DFT results

Task: estimate the MACE-MPA-0 (machine-learned potential) result for tetragonal O₆Pb₂SnTi (space group P4mm, tetragonal) (initial symmetry: Cm (No. 8)).
Answer: E − E(P4mm) 0.00 meV/atom

Task: estimate the r2SCAN meta-GGA result for trigonal Au₅Ni₃Sn₈ (space group P3̄m1, trigonal).
Answer: D(E) averaged from about 0.4 eV below to about 0.4 eV above EF 0.378 states/eV per atom